First-principles data

When the B–Cu complex (B_Si–Cu_i) in alpha-quartz silica (charge 0, C1 symmetry, local vibrational mode: the 2nd highest of 4, in a phonon gap) is calculated with HSE06 at r2SCAN's lattice (remark: its lab check passed, but had no case like this), the harmonic wavenumber is 967 cm-1.
When the Mg–Si complex (Mg_Si–Si_N) in beta-silicon nitride (P6_3/m, hexagonal) (charge +3, C1 but nearly Cs symmetry, local vibrational mode: the highest of 2, mainly a stretch of N-Si) is calculated with RPBE at r2SCAN's lattice (remark: may depend on the cell's size and k-points; may lie within the host's longitudinal optical band), the harmonic wavenumber is 1130 cm-1.